{"formula": "the gas-phase reaction InEt2(hmds) + NH3 → InEt(NH2)(hmds) + C2H6", "case": "hmds: bis(trimethylsilyl)amido", "xc": "PBE0-D3(BJ)", "remark": "not checked against measurements; the barrier from the reactants' complex may be much higher", "enthalpy of activation at 298 K (one step, relative to separated reactants) [kJ/mol]": 72.8, "entropy of activation at 298 K and 1 bar (elementary step, from separated reactants) [J/(mol K)]": -164}
{"formula": "gas-phase reaction TaF4(NEt2) → TaF4(NHEt) + C2H4", "xc": "CCSD(T)//PBE0-D3(BJ)", "remark": "not checked against measurements", "HTS − H_reactants at 298 K, single step [kJ/mol]": 289.6}
{"formula": "gas-phase ligand-exchange reaction GeCl₄ + SiH₂I₂ → GeCl₃I + SiH₂ClI", "xc": "CCSD(T)//ωB97X-D3(BJ)", "remark": "not checked against measurements; its basis overbinds saddles with such heavy atoms, so the barrier is probably too low", "ΔH‡(298 K) relative to separated reactants on the singlet surface [kJ/mol]": 151.9}
{"formula": "gas-phase reaction PH2(tBu) + H2O → PH(tBu)(OH) + H2", "xc": "CCSD(T)//PBE0-D3(BJ)", "remark": "not checked against measurements; the barrier from the reactants' complex may be much higher", "enthalpy of activation at 298 K (one step, relative to separated reactants) [kJ/mol]": 266.2}
{"formula": "the gas-phase reaction Li(dmap) + H2O → Li(OH) + Hdmap", "case": "dmap: 1-dimethylamino-2-propoxo", "xc": "ωB97M-V//PBE0-D3(BJ)", "remark": "not checked against measurements; the saddle lies below the separated products; the reactants first form a complex; the barrier from the reactants' complex may be much higher", "enthalpy of activation at 298 K (one step, relative to separated reactants) [kJ/mol]": -85.2, "single-step Gibbs energy of the transition state relative to separated reactants at 298 K and 1 bar [kJ/mol]": -40, "single-step Gibbs energy of the transition state relative to separated reactants at 500 K and 1 bar [kJ/mol]": -8, "single-step Gibbs energy of the transition state relative to separated reactants at 700 K and 1 bar [kJ/mol]": 23}
{"formula": "gas-phase reaction AsH2(NMe2) → AsH + HNMe2", "xc": "ωB97M-V//PBE0-D3(BJ)", "remark": "not checked against measurements; the products need a change of spin", "HTS − H_reactants at 298 K, single step [kJ/mol]": 176.8, "activation Gibbs energy ΔG‡ at 298 K and 1 bar for a single step [kJ/mol]": 178, "activation Gibbs energy ΔG‡ at 500 K and 1 bar for a single step [kJ/mol]": 178, "activation Gibbs energy ΔG‡ at 700 K and 1 bar for a single step [kJ/mol]": 179}
{"formula": "the gas-phase reaction Hf(CH3O)(MeCp)2(CH3) + SiH3NHSiH3 → Hf(N(SiH3)2)(CH3O)(MeCp)(CH3) + MeCpH", "case": "second reactant: a molecular model of an imide bridge; surface modeled: silicon nitride; MeCpH: 1-methylcyclopentadiene", "xc": "ωB97M-V//ωB97X-D3(BJ)", "remark": "not checked against measurements", "ΔH‡(298 K) relative to separated reactants on the singlet surface [kJ/mol]": 112.8}
{"formula": "gas-phase reaction Rh(hfac)(CO)2 + H2 → RhH(CO)2 + Hhfac", "case": "hfac: hexafluoroacetylacetonato", "xc": "ωB97M-V//PBE0-D3(BJ)", "remark": "not checked against measurements; the saddle lies below the separated products; oxidative addition wasn't searched", "enthalpy of activation at 298 K (one step, relative to separated reactants) [kJ/mol]": 107.0, "single-step Gibbs energy of the transition state relative to separated reactants at 298 K and 1 bar [kJ/mol]": 136, "single-step Gibbs energy of the transition state relative to separated reactants at 500 K and 1 bar [kJ/mol]": 158, "single-step Gibbs energy of the transition state relative to separated reactants at 700 K and 1 bar [kJ/mol]": 180}